{"formula": "interface between SiO2 and Si(001) in model 3", "case": "Si dangling bond (backed by three Si, a model of the Pb1 centre) with added H near the interface, d_int = 1.1 Å (in Si, from interface #1)", "xc": "DFT (r2SCAN)", "remark": "one site in one model; shallow levels aren't counted; a lower structure may be missing", "stable charge across the gap of Si [e]": 0.00}